Task: estimate the r2SCAN+rVV10 result for the reaction Ru(PhEt)(Et-chd) → RuC16H22(H)* (in which its Ru-C bond parts, with what it took from the surface in brackets; Ru(PhEt)(Et-chd) = (1-ethyl-1,4-cyclohexadiene)(ethylbenzene)ruthenium) on Si-H-terminated α-cristobalite SiO2(101) (4.9 groups/nm²) (1.63 nm² cell).
Answer: atoms-in-molecules (AIM) charge of the reacting Si atom at the transition state 3.23 e, atoms-in-molecules (AIM) charge of the reacting H atom at the transition state -0.71 e and atoms-in-molecules (AIM) charge of the reacting Ru atom at the transition state 0.52 e